Computed values

HSE predicts that Sr3Fe3TaSi2O14 in P321 has a volume of 13 Å³/atom.

Boltzmann equation in r2SCAN gives AgZn2InS4 in I-4 (temperature: 300) a mean lattice thermal conductivity at 300 K by the Boltzmann equation in r2SCAN of 4.03 W/(m K), a lattice thermal conductivity in its worst direction at 300 K by the Boltzmann equation in r2SCAN of 3.54 W/(m K), a ratio of the best direction's lattice thermal conductivity to the worst's at 300 K by the Boltzmann equation in r2SCAN of 1.20, a mean width of the phonons, as a share of their frequency, at 300 K by the Boltzmann equation in r2SCAN of 1.50 % and a share of the lattice thermal conductivity that is tunnelling between modes at 300 K by the Boltzmann equation in r2SCAN of 2.25 %.

r²SCAN gives the (10-11) LaPd5 surface in P6/mmm, No. 191 a surface energy of 1.5 J/m2.

r2SCAN+DMFT at 600 K with a fixed double counting, paramagnetic, with an assumed rate for phonons gives Fe7Ge4 in Cmcm, No. 63 a resistivity at 600 K by DMFT of 153 μΩ cm and a paramagnet's Seebeck coefficient at 600 K by DMFT of 15 μV/K.

r²SCAN predicts that the (11-1) surface of Al2Ge2O7 in C2/c has an ionization potential of 8.1 eV.

Eliashberg theory (on r2SCAN's linear response, with PBEsol's spin-orbit correction) gives L12 ScIr3 a coherence length without defects in r2SCAN, with any correction for spin-orbit coupling of 41 nm, a product of λ and the phonons' mean square energy in r2SCAN, with any correction for spin-orbit coupling of 233 meV² and a logarithmic mean energy of the phonons that couple in r2SCAN, with any correction for spin-orbit coupling of 14.9 meV.

r²SCAN gives β-Ba2TiO4 a lattice thermal conductivity in its best direction at 300 K by the Boltzmann equation in r2SCAN of 1.54 W/(m K).

r2SCAN with the gap of HSE06, with independent particles predicts that Cu2MnSiS4 in Pmn21 has a film's extinction coefficient k at 248 nm of 0.83 and a film's refractive index n at 248 nm of 2.93.

r2SCAN+rVV10 predicts that SmAsTe in Pnma, No. 62 has a shear modulus of 47 GPa and a Young's modulus of 115 GPa.

r2SCAN+rVV10 gives Rb2Bi2O5 in P4/mmm, No. 123 a spin polarisation of the current, negative for the minority spin of 0.00 %, a root-mean-square Fermi velocity of 10.25 10⁵ m/s, a lowest plasma frequency of any direction of 0.71 eV, a resistivity times mean free path of 28.5 10⁻¹⁶ Ω m², a resistivity times mean free path, along the best axis of 19.1 10⁻¹⁶ Ω m² and a plasma frequency along a of 5.12 eV.

r²SCAN gives the (001) CdGa4As4S surface in Cm, No. 8 a surface energy of 0.8 J/m2.

r2SCAN+rVV10 predicts that Cu5As2 in Ibam, No. 72 has a magnetic moment of 0.0 μB/atom.

r2SCAN+rVV10 predicts that the (011) AlSnF5 surface in Immm, No. 71 has a surface energy of 0.1 J/m2.

r²SCAN predicts that LaMnFeSi2 in I-4m2, No. 119 has a formation energy of -0.5 eV/atom.

r²SCAN predicts that Ti3B4 in Immm, No. 71 has a density of 4.58 g/cm³, an energy above competing phases of -3 meV/atom, a cohesive energy of 6.54 eV/atom and a states at Fermi level of 0.30 per eV per atom. As measured, it has a density of 4.56 g/cm³ (orthorhombic, theoretical density).

r2SCANh gives WMo2O8 in P-3m1 a theoretical band gap of 0.0 eV.

r²SCAN gives K2CdSnO4 in C2, No. 5 a largest coupling of a longitudinal thickness vibration of 20.1 %, a largest longitudinal piezoelectric strain coefficient of 65.5 pC/N, a largest longitudinal piezoelectric stress coefficient of 1.06 C/m², a largest transverse coefficient e31,f of a clamped film of 1.89 C/m², a largest longitudinal piezoelectric voltage coefficient of 399.5 mV m/N and a largest harvesting figure e31,f²/ε of 28.9 GPa.

r²SCAN gives D03 FeCo3 a volume of 11 Å³/atom.

r2SCAN+rVV10 predicts that Rb2Mg2Te3 in Pnma, No. 62 has a shear modulus of 13 GPa and a Young's modulus of 33 GPa.

strained cells' stresses (r2SCAN) predicts that Ca2BiF in Cmcm, No. 63 (temperature: 900, bands: hse06, carriers: electrons, doping: 19) has a longitudinal modulus, as AMSET was given it of 83 GPa.

r²SCAN gives Ti6C3O2 in C2/m, No. 12 a product of λ and the phonons' mean square energy in r2SCAN, with any correction for spin-orbit coupling of 575 meV² and a logarithmic mean energy of the phonons that couple in r2SCAN, with any correction for spin-orbit coupling of 37.5 meV.

Meep, on r2SCAN gives LiGdSb2 in P4/nmm, No. 129 a wire-grid extinction ratio at 365 nm of 27.9 dB and a wire-grid transmittance at 365 nm of 65 %.

r²SCAN gives Ba2Y2O5 in Pbam, No. 55 a formation energy of -3.4 eV/atom.

r²SCAN gives SrCa2Ag in Cmcm, No. 63 a shear modulus of 7 GPa and a Young's modulus of 18 GPa.